Simulation summary

formula  system  theory  remark  segregation energy from a substitutional site in bulk MoSi2 (negative if bound) [eV]
Ta_Si substitutional defect at the (112) symmetric [1-10]-tilt grain boundary in C11b MoSi2  replacing Si at the most compressed boundary site, coverage of one solute atom per 0.82 nm²  r²SCAN  not checked against measurements  -0.26